Simulation summary

Task: estimate the r²SCAN result for Na5EuTaP4 [Cc].
Answer: depth of the opposite-spin VBM below the overall VBM 1.19 eV and width of the fully spin-polarized energy window above the CBM 0.26 eV

Q: What does r2SCAN+rVV10 give for UIn₂Br₄F₂ [C2/m]?
A: The depth of the opposite-spin VBM below the overall VBM is 0.77 eV and the width of the fully spin-polarized energy window above the CBM is 0.50 eV.